Computed values

r²SCAN ΔSCF predicts that the O atom (of those within 4 Å) whose 1s level changes most at an O vacancy holding one H (charge +1) in amorphous In-Ga oxide (In:Ga = 1:2) (remark: not checked against measurements; a learned potential made the glass; some sites aren't minima in HSE06; some sites include a lasting rearrangement of the glass) has a 1-sigma scatter of the oxygen 1s core-electron binding energy shift (ΔCEBE) across 24 sites of 0.48 eV.

harmonic transition-state theory on optB88-vdW//rev-vdW-DF2 predicts that the reaction Ir(MeCp)(chd)* + O* → Ir(chd)* + cyclo[C(CH3)(O)CHCHCHCH]* on Ir(111) precovered with 5.0 O per nm² (1.61 nm² cell, chd: 1,3-cyclohexadiene) (remark: the same calculation in rev-vdW-DF2 missed its lab check on clean surfaces' barriers; the path may rise further; only an estimate, as no saddle converged; may be too fast, as any rise to the separated fragments isn't counted) has a log10 k_fwd (s⁻¹ per site, unit coverages) at 200 °C of -5.2, a log10 k_fwd (s⁻¹ per site, unit coverages) at 300 °C of -1.8 and a log10 k_fwd (s⁻¹ per site, unit coverages) at 400 °C of 0.6.

RPBE on rescaled r²SCAN geometries gives a free-standing (010) slab, 0.74 nm thick, of Ni₂Si in Pnma (number of atomic layers N = 4) a g(E_F), electronic density of states per atom at the Fermi level of 0.783 states/(eV atom).

HSE06 hybrid DFT gives Zn-site Ti in zinc-blende ZnS in F4̄3m (Δμ_i = 0 for all elements, relative to the elemental phases) (remark: a hybrid suits this metal reservoir poorly; not checked against measurements) a formation energy with the Fermi level at midgap of -0.47 eV, a defect charge state q (E_F at midgap) of 1 e, a defect formation energy ΔH_D,q (q = +2, E_F = E_V) of -2.77 eV, a defect formation energy ΔH_D,q (q = +1, E_F = E_V) of -2.16 eV and a defect formation energy ΔH_D,q (q = 0, E_F = E_V) of -0.28 eV.

HSE06 ΔSCF on r²SCAN geometries predicts that a Ga atom (with a share of the trapped electrons; neighbours O at 1.83, 1.86 and 1.91 Å; nearest metal In at 2.64 Å; 3.37 Å from the defect) at interstitial H (charge -1; as a hydroxyl; nearest metals In at 2.6 Å, In at 2.8 Å, In at 2.8 Å, In at 2.8 Å and Ga at 2.8 Å) in non-crystalline In-Ga oxide of metal composition In:Ga = 2:1 (remark: not checked against measurements; a learned potential made the glass; metals trap two of the electrons, and in HSE06 such forms are almost never as stable as charge +1; includes a lasting rearrangement of the glass; without the cell's charged background, about 0.2 eV higher per unit of positive charge) has a Ga 2p binding energy relative to the average for gallium in the defect-free film of -0.18 eV.

HISS gives Al-site Mo in AlN (total spin moment of 1 μB in the +2 charge state and 2 μB in the +1 charge state) (remark: such barriers missed their lab check, and real ones can be far lower) a nonradiative hole capture barrier in the Marcus approximation, charge state +1 before capture of 0.30 eV.

HSE06 ΔSCF on r²SCAN geometries gives the complex formed by In-site Ga and In-site Hf in bixbyite In₂O₃ (charge +1, on the In site with 6 O at 2.18 Å and the In site with 6 O at 2.13 to 2.23 Å, atom: Ga with 6 O at 2.03 to 2.13 Å, part of the defect) (remark: such values missed their lab check, which had only other elements) a Ga 2p XPS chemical shift vs. Ga on the In site (q = 0) of 0.35 eV.

rev-vdW-DF2 predicts that CO₂* on Al/Cu-terminated θ-CuAl₂(101) has an adsorption-induced change in zero-point energy of -0.01 eV, a q_Bader(ads) of -1.83 e, a work function change upon adsorption at one adsorbate per 1.41 nm² of 0.08 eV and a harmonic ν_max of the adsorbate of 1293 1/cm.

r²SCAN with HSE06 band edges + a polaron self-interaction correction predicts that Hf on Al's site in InAl3P4 in P-43m (an ordered alloy) (remark: such peaks were too low in GaN; this method missed its lab check on levels) has an emission peak energy for radiative hole capture in charge state 0 of 1.71 eV.

HSE06 hybrid DFT predicts that the complex formed by Zn-site Li and a F interstitial defect in InGaZnO₄ in P2/m (ordered cations, spin moment of 3 μB in the +1 charge state and 2 μB in the 0 charge state, with the 0 state in a metastable geometry) (remark: the same atoms are lower as another defect) has a (0/+1) thermodynamic transition level above the valence band edge of 0.30 eV and a (0/+1) thermodynamic transition level below the conduction band edge of 2.72 eV.

DFT (PBEsol) predicts that an anatase cell of 16 TiO₂ units with neodymium replacing 1 of the titanium atoms and 1 H in the interstices (lowest-energy config. found, stress = 0, SG Pm, ideal anatase axes a ≤ b) (remark: the same calculation in r2SCAN+rVV10 missed its lab check) has an ω_soft (E ∥ a) of 57 1/cm, a wavenumber of the soft transverse optical phonon polarised along b of 124 1/cm, a soft phonon frequency for polarization along c of 274 1/cm, a soft-mode share of the a-axis lattice permittivity of 0.16, a ratio of the soft-mode dielectric strength to the ionic permittivity along b of 0.12 and a fraction of the c-axis ionic permittivity due to the soft mode of 0.11.

rev-vdW-DF2 on r²SCAN+rVV10 geometries predicts that one N2 molecule in amorphous GeS2 (at one cell's bottleneck, in a ring of 9 Ge and 9 S atoms, centred 2.42 Å from the nearest atom of the undisturbed glass, closest contact N to S 3.11 Å) (remark: not checked against measurements; a learned potential made the glass; the energy may include a settling of the glass) has a permeation barrier (highest point on the lowest-barrier path through the glass, relative to the free gas) of 0.29 eV and a diffusion energy barrier ΔE_diff (top of the easiest pathway through the glass, with the lowest-energy site as zero) of 0.55 eV.